Formula & Symmetry & Functional & States at Fermi level with spin-orbit coupling [per eV per atom] \\
\hline
TmAu4 & I4/m & r²SCAN & 0.28 \\
Ba$_{2}$CaAlSn$_{2}$ & Ibam, orthorhombic & r²SCAN & 0.52 \\